DFT results

Formula & Symmetry & Case & Theory & Remark & Result & observed \\
\hline
Ag₂Se & P2₁/c & (001)-oriented surface & r2SCAN & - & surface energy γ 0.25 J m-2 & - \\
GaSeBr & P3m1 & - & r²SCAN+D4 & - & exfoliation energy 13.8 meV/Å² & - \\
Na₃Ta₈N₁₂ & C2/m & (101)-oriented surface & r2SCAN & - & surface energy γ 1.19 J m-2 & - \\
CuHg₂AlTe₄ & I4̄ & H interstitial defect & the study of a defect (r²SCAN+rVV10, against HSE06's band edges) & - & mid-gap defect formation energy in the most favourable chemical-potential limit 1.70 eV & - \\
Li₄Ca₃Si₂N₆ & P1̄ & - & r2SCAN & - & net spin moment 0.00 μB/atom & - \\
CoGa₃(BO₃)₄ & R32 & - & HSE06 & - & calculated bandgap energy 3.89 eV & - \\
PrNiF6 & P-1 & - & r²SCAN+U & - & bulk modulus 80 GPa & - \\
LiGaSe₂ & P4₁2₁2 & - & r²SCAN+rVV10 & - & net spin moment 0.00 μB/atom & - \\
GeTe & R3̄m & - & r²SCAN+rVV10 & - & ρ 5.82 g cm⁻³; energy relative to the most stable decomposition products -39 meV/atom; cohesive energy (E_coh) 3.34 eV/atom; N(EF) 0.06 per eV per atom & GeTe (R3m): density 6.14 g/cm³, cohesive energy 589 kJ/mol (heats of formation) \\
Cu3O4 & C2/m & - & r²SCAN+U+rVV10 & the magnetic order is undecided & net spin moment 0.14 μB/atom & - \\
Na₂Ca₆Mn₈H₃Si₁₅BO₄₅ & P1 & - & r²SCAN+U & - & volume per atom 11.5 Å3/atom & - \\
HfPd₂Zn₂ & I4/mmm & - & PBEsol & - & rigidity modulus 47 GPa; E 127 GPa & - \\
MgV₂O₆ & C2/m & (101̄)-oriented surface & r2SCAN & - & surface energy γ 0.58 J m-2 & - \\
SrW₄Re₂N₉ & Amm2 & - & r2SCAN & - & ρ 11.15 g cm⁻³; energy relative to the most stable decomposition products 83 meV/atom; cohesive energy (E_coh) 6.27 eV/atom; N(EF) 0.16 per eV per atom & - \\
Mn₂C & P3̄1m & (112̄2)-oriented surface & r2SCAN & - & surface energy γ 1.90 J m-2 & - \\
NiBeZn & I4mm & - & r2SCAN & - & net spin moment 0.00 μB/atom & - \\